{"compound": "cubic ZrRuCoGe", "space_group": "F-43m", "method": "PET-OMat-S (machine-learned potential)", "isotropic shear modulus μ (Hill approximation) [GPa]": 40.10, "Hill-averaged Young's modulus [GPa]": 111.9, "C11 [GPa]": 206.7, "C12 [GPa]": 163.6, "C44 [GPa]": 60.69, "Poisson's ratio (Hill)": 0.395}
{"compound": "monoclinic BeZnPb2As4", "space_group": "C2", "method": "r2SCAN meta-GGA", "density [g/cc]": 6.553, "average nearest-neighbor distance [Å]": 2.412}
{"compound": "trigonal Ti3VAl2N2", "space_group": "P3m1", "method": "PBEsol+DMFT", "largest long-lived d-shell local moment in the paramagnetic state [μB]": 0.313, "maximum short-time (τ = 0) d-shell moment [μB]": 1.869, "ratio of the quasiparticle effective mass to the band mass": 1.247}
{"compound": "orthorhombic PbHgSe2", "space_group": "Amm2", "system": "at 1 GPa", "method": "rev-vdW-DF2", "density of states within about 0.2 eV of the Fermi energy [states/eV per atom]": 0.322, "Fermi-surface average of vF [10⁵ m/s]": 4.064}
{"compound": "LiHf2N3", "space_group": "P-3m1", "method": "r2SCAN meta-GGA", "me* [m_e]": 0.64}
{"compound": "monoclinic RuAsTe", "space_group": "P21", "method": "TM", "remark": "doubtful", "me* [m_e]": 2.14}
{"compound": "hexagonal U3Fe2NiAl3", "space_group": "P-62m", "method": "DFT-LDA", "remark": "doubtful: it includes the strain energy of another functional's geometry", "E_form [eV per atom]": -0.21}
{"compound": "LaAg5S4", "space_group": "C2/m", "method": "PBE0-1/3", "theoretical smallest direct gap [eV]": 2.442}